Within r²SCAN, Ni-doped Σ5 (001) twist grain boundary in fcc Cu (Γ = 1/0.64 atoms/nm²) (remark: this method missed its lab check) is found to have a segregation energy at the preferred site with respect to the substitutional position in bulk Cu (negative = exothermic) of 0.01 eV.